Within optB88-vdW, HfGe3O8 (space group P2) (remark: doubtful: it includes the strain energy of another functional's geometry) is found to have a formation energy per atom of -2.16 eV atom⁻¹.
Within rSCAN, L21 Ni2CuSn is found to have a formation energy per atom of -0.12 eV atom⁻¹.
BaHfPBi (space group R3m) was studied in GGA-PBE, where its formation energy per atom equals -0.78 eV atom⁻¹.
GdNi5Ge (space group P63/mmc) was studied in PBE+U, where its formation energy per atom equals -0.35 eV atom⁻¹.
Within r²SCAN, WPBr (space group P-6m2) (remark: doubtful: it includes the strain energy of another functional's geometry) is found to have a formation energy per atom of 0.23 eV atom⁻¹.
Bi2YAlO6 (space group P4/mmm) was studied in MACE-MPA-0 (machine-learned potential), where its formation energy per atom equals -1.97 eV atom⁻¹.
Cs2Ba2Cl3Br3 (space group P-4m2) was studied in GGA-PBE, where its formation energy per atom equals -2.18 eV atom⁻¹.
Within GGA-PBEsol, HfPtSSe3 (space group P3m1) (remark: doubtful: it includes the strain energy of another functional's geometry) is found to have a formation energy per atom of -0.93 eV atom⁻¹.